{"compound": "hexagonal InFeO3", "system": "pressurized to 9 GPa", "method": "HSE06", "remark": "not the ground state", "lowest optical phonon at the zone centre (negative if imaginary) [cm⁻¹]": 81.83}